{"compound": "InGaZnO4 (amorphous)", "system": "O atom (of those within 4 Å) whose 1s level changes most at an O vacancy holding one H (charge -1; with two electrons trapped on metals)", "method": "r2SCAN", "remark": "such values missed their lab check; a learned potential made the glass; most sites may ionize in a larger cell; some sites aren't minima in HSE06; some sites include a lasting rearrangement of the glass; most sites are probably less stable than at charge +1", "average absolute ¹⁷O quadrupole coupling constant C_Q for the 9 sites where O is bonded to 2 In and 1 Ga [MHz]": 4.37, "magnitude of the ¹⁷O quadrupole coupling constant C_Q (e²qQ/h), mean of 7 sites bonded to 2 In, 1 Ga and 1 Zn [MHz]": 2.88, "average absolute ¹⁷O quadrupole coupling constant C_Q for the 4 sites where O is bonded to 2 In and 2 Zn [MHz]": 3.24, "magnitude of the ¹⁷O quadrupole coupling constant C_Q (e²qQ/h), mean of 7 sites bonded to 1 In, 1 Ga and 1 Zn [MHz]": 5.04, "magnitude of the ¹⁷O quadrupole coupling constant C_Q (e²qQ/h), mean of 5 sites bonded to 1 In, 1 Ga and 2 Zn [MHz]": 2.46, "average absolute ¹⁷O quadrupole coupling constant C_Q for the 6 sites where O is bonded to 1 In and 3 Zn [MHz]": 3.04}